Calculated properties

Within PBEsol, neutral Ti on the W site (Ti_W) (next to 4 Ti and 4 W) in monoclinic Ti3W5 in C2/m, No. 12 (calculated in a cell of 24 atoms) is found to have a mean density of states in a window of roughly ±0.4 eV centred on E_F of 1.066 states/eV per atom.

Within r2SCAN, Ti at the Sc position (Ti_Sc) in tetragonal Ra2ScCuO4 in P4/mmm, No. 123 (1/4 substitution) is found to have a unit-cell parameter a of 4.180 Å, a lattice constant c of 7.915 Å, an average distance from the impurity site to the 6 nearest atoms of 2.020 Å and a relative change in volume per atom of -1.840 %.

A nanosheet of trigonal Pb2Bi2S5 in P-3m1, No. 164 (2-layer stack) was studied in HSE12, where its electron affinity (EA) equals 5.1 eV.

The (010) surface of Ca2LaIr in Pnma (9.6 Å film) was studied in HSE06, where its mean density of states in a window of roughly ±0.2 eV centred on E_F equals 0.678 states/eV per atom.